Calculated properties

At the GGA-PBEsol level, Cd4ZnSe5 (space group No. 160) shows a me* of 0.05 m_e.